- θ-aluminum(III) oxide: PBEsol direction-averaged hole mass m<sub>h</sub> (harmonic mean) 4.149 m0
- HfN<sub>6</sub>Ti<sub>3</sub>Zr<sub>2</sub> in Cm, #8, biaxial ε<sub>∥</sub> = -3%, (001) plane: r²SCAN theoretical band gap 0.00 eV